DFT results

r2SCAN run on YCo3 intermetallic (Cmcm), (010) facet finished: work function = 3.2 eV
r2SCAN run on barium zincate (P3121) finished: electronic permittivity behind the polarons = 3.87, static permittivity behind the polarons = 13.6, mean energy of the longitudinal polar phonons = 51 meV
r2SCAN+U run on zinc nickel manganese oxide (ZnNiMnO4) (Imma) finished: density = 5.67 g/cm³
GW (G₀W₀@r2SCAN) run on ordered Ga0.5Al0.5Sb (R3m), start: r²SCAN finished: computed band gap = 1.1 eV
r2SCAN+rVV10 run on Sb4AsTe7 (P-3m1) finished: formation energy = -0.1 eV per atom
r2SCAN run on hexagonal ZrO (P-62m), neutral O vacancy finished: change of the net moment by a vacancy = 0.00 μB
r2SCAN run on ScCoC2 (P4/nmm) finished: volume = 10 Å³ per atom
PBEsol run on CrB-type HfAl finished: density = 9.22 g/cm³, energy above competing phases = 18 meV/atom, states at Fermi level = 0.55 per eV per atom; vs measured: density = 9.042 g/cm³ (X-ray)
r2SCAN run on Sc12Co6In intermetallic (Im-3) finished: shear modulus = 42 GPa, Young's modulus = 105 GPa
r2SCAN, against HSE06's band edges run on BeSnP2 (I-42d), Ge on P's site finished: defect's acceptor level, above the valence-band top = 0.59 eV, defect's deepest level, from the nearer band edge = 0.59 eV
r2SCAN run on Y15WAu16 intermetallic (Fm-3m), (311) facet finished: surface energy = 1.2 J/m²
HSE06 run on Mg2Ga2SeS4 (P3m1) finished: computed band gap = 2.3 eV
r2SCAN run on Li3AgZn intermetallic (P21/m) finished: magnetic moment = 0.0 μB per atom
r2SCAN run on Li2HfWO6 (Pc) finished: volume = 11 Å³ per atom
r2SCAN+rVV10, against HSE06's band edges run on Ga3AsTe2Se (Cm), bismuth substituting for tellurium (Bi_Te) finished: defect's donor level, below the conduction-band bottom = 1.15 eV, defect's acceptor level, above the valence-band top = 0.33 eV, defect's deepest level, from the nearer band edge = 0.33 eV
r2SCAN run on Zr3GeN (Cmcm), neutral N vacancy finished: change of the net moment by a vacancy = 0.00 μB